Simulation summary

Y4SeTe5 [C2/m]
functional: DFT (r2SCAN)
V/N: 34 Å³ per atom

Al3FeSc4 [P4/mmm], biaxial ε∥ = +0.8%, (001) plane
functional: DFT (PBEsol)
V/N: 18 Å³ per atom

Hf3Te4 [C2/m], pressure: 4.5 GPa
functional: DFT (r2SCAN)
V/N: 25 Å³ per atom

SSe2Te3Zn6 [Pm], biaxial ε∥ = -1.5%, (001) plane
functional: DFT (PBEsol)
V/N: 24 Å³ per atom